Computed values

Ge(100)-2×1 surface saturated with H–Ge–Ge–OH dimers, all oriented the same way within a row, surface Ge atom (bonded to O and 2 Ge, and to O of the adsorbate; 1.6 Å below the adsorbate-free surface's top heavy atom) beside reacted O2 (inserted into a surface Ge-Ge bond), surface coverage 0.78 nm⁻² / r2SCAN ΔSCF on r2SCAN+rVV10 geometries (remark: a 3p hole stands in for the 3d one; other products may be lower) / BE(Ge 3d5/2) relative to E_vac of the surface prior to adsorption (single-line experimental calibration): 34.80 eV / Ge 3d5/2 CLS relative to the substrate component: 0.96 eV / initial-state Ge 3d5/2 chemical shift referenced to the substrate signal: 0.43 eV / final-state component of the Ge 3d5/2 CLS (referenced to the substrate line): 0.53 eV